Calculated properties

beta-B2O3 in Cmc21, orthorhombic, substitutional phosphorus on the oxygen site (3-fold site), sublattice concentration 1/18 / DD-r²SCANH (remark: doubtful) / theoretical widest gap near the Fermi level: 4.971 eV; vs expt.: undoped B2O3 (amorphous): optical gap 7.2 eV (UV absorption edge)